r2SCAN run on diindium trisulfide (C2/c) finished: d_min(In–any atom) = 2.514 Å